## SnSb2S2Te2 (space group R3m), atomically thin sheet, thickness 1 layer
DFT-HSE06 results
calculated band-gap energy: 0.65 eV

## BiSbSTe2 (space group Cm)
HSE06@PBE results
calculated Eg^dir: 0.455 eV

## GaAl2N3 (11-20) surface (space group P3m1), 6.2 Å thick layer
PBE+D3 results
remark: doubtful: it includes the strain energy of another functional's geometry
surface formation energy: 2.38 J/m2

## Be3La2As2P2 (space group Amm2)
PET-MAD-S 1.6 (machine-learned potential) results
bulk elastic modulus: 69 GPa